DFT results

We ran transition-state theory on rev-vdW-DF2//r²SCAN+rVV10 on the reaction N-H* + Hf(MeCp)2Me2 → N-Hf(MeCp)2Me* + CH4 (Hf(MeCp)2Me2 = dimethylbis(methylcyclopentadienyl)hafnium) at a full inhibitor layer of acetylacetone (enol) (bound by Hacac + NH2* → C5H7O2* + NH3; 3.4 per nm²), less one molecule per cell, on a-Si3N4 surface bearing 4.3 NH2 groups and 4.3 NH groups per nm² (10 Pa gas pressure, 1.16 nm² cell) (remark: not checked against measurements; its edge-sharing tetrahedra may be unusually reactive; one patch of a glass that a learned potential made; the slab has a lower form; with estimated vibrations) and found that its Arrhenius activation energy of the reaction from the adsorbed state (250 °C) is 2.46 eV, its log10 of the rate constant of the reaction from the adsorbed state in s⁻¹ (250 °C) is -12.4 and its log10 of the reaction probability per collision (250 °C) is -24.1.
We ran transition-state theory on ωB97M-V//r²SCAN+rVV10 on the reaction O-H* + HfI4 → O-HfI3* + HI at a full inhibitor layer of (dimethylamino)trimethylsilane (bound by SiMe3(NMe2) + H* → SiC3H9* + C2H7N; 2.8 per nm²) on amorphous SiO2 with 4.1 OH/nm² (10 Pa gas pressure, 1.45 nm² cell) (remark: not checked against measurements; an unconfirmed saddle; one patch of a glass that a learned potential made; the slab has a lower form; with estimated vibrations) and found that its Arrhenius activation energy of the reaction from the adsorbed state (250 °C) is 1.70 eV, its log10 of the rate constant of the reaction from the adsorbed state in s⁻¹ (250 °C) is -3.4, its log10 of the reverse rate constant in s⁻¹ (250 °C) is 7.3 and its log10 of the reaction probability per collision (250 °C) is -16.9.
When the reaction Hf(NMe2)4 → C8H23HfN4* + H* (by C-H scission; Hf(NMe2)4 = tetrakis(dimethylamido)hafnium) at a full inhibitor layer of hexanethiol (bound by HexSH → C6H13S* + ½ H2; 5.7 per nm²) on clean (0001) facet of Ru (10 Pa gas pressure, 1.57 nm² cell) is calculated with transition-state theory on optB88-vdW//r²SCAN+rVV10 (remark: not checked against measurements; from a constrained structure, not a true saddle; with estimated vibrations), the Arrhenius activation energy of the reaction from the adsorbed state (250 °C) is 7.55 eV, the log10 of the rate constant of the reaction from the adsorbed state in s⁻¹ (250 °C) is -64.1 and the log10 of the reaction probability per collision (250 °C) is -77.8.